Simulation summary

Within RPBE//rev-vdW-DF2, the reaction CH3CH2OH* → CH3CHOH* + H* on W(110) is found to have an activation barrier from the adsorbed reactant of 0.86 eV and an energy of the transition state relative to the gas-phase reactant of 0.59 eV.
formation of cyclo[CCCH₂CH₂CCH(O)CH₂CH₂]* and H* from cyclo[CCCH₂CH₂CH(O)CHCH₂CH₂]* on the Ir(211) facet was studied in rev-vdW-DF2 (remark: this method missed its lab check), where its activation barrier from the adsorbed reactant equals 0.85 eV.
dissociation of adsorbed BH into B* and H* on Mo(110) at a B precoverage of 23.2 nm⁻² (periodic surface cell of 1.12 square nanometres) was studied in rev-vdW-DF2 (remark: this method missed its lab check on clean surfaces' barriers), where its activation barrier from the adsorbed reactant equals 0.07 eV, its reverse activation barrier from the separately adsorbed products equals 0.54 eV and its energy of the transition state less that on the clean surface, both relative to the gas equals -0.77 eV.
Within r2SCAN+rVV10//rev-vdW-DF2, SiHCl* → SiCl* + H* on Rh(111) (remark: the same calculation in rev-vdW-DF2 missed its lab check; the saddle is mainly another motion than the bond's breaking; the slab's lower magnetic state isn't used) is found to have an activation barrier from the adsorbed reactant of 0.24 eV.
CH₃CHCHCH₂* → CH₂CHCHCH₂* + H* on Ru(101̄1) was studied in rev-vdW-DF2 (remark: this method missed its lab check), where its activation barrier from the adsorbed reactant equals 0.29 eV.
the splitting of surface-bound CH₂OH into surface-bound CH₂ and OH on the nitrogen-terminated (101̄1) face of the epsilon phase of TaN was studied in rev-vdW-DF2 (remark: this method missed its lab check), where its activation barrier from the adsorbed reactant equals 0.42 eV.
Ti(CH₃)₂* dissociation into Ti(CH₂)(CH₃)* and H* on the Si-terminated C49-TiSi₂(021) surface (a < c < b) was studied in RPBE//rev-vdW-DF2 (remark: a bond is so stretched that an adsorbate may be little more than its pieces; the barrier may be far too high, as the path may not begin at the reactant's lowest pose), where its activation barrier from the adsorbed reactant equals 0.82 eV.
the dissociation of SiH₂* into SiH* and H* on the Si-terminated HfSi(210) surface (lattice parameters b < c < a) was studied in optB88-vdW//rev-vdW-DF2 (remark: the same calculation in rev-vdW-DF2 missed its lab check), where its activation barrier from the adsorbed reactant equals 0.60 eV.